Simulation summary

zinc-blende GaAs, Mo on the Ga site (MoGa), charge -1 / r²SCAN / Mo–As interatomic distance (4 closest As neighbours) 2.43 angstrom / longitudinal force constant ΦL(Mo–As) for the 4 As atoms nearest to Mo 9.7 eV/Å²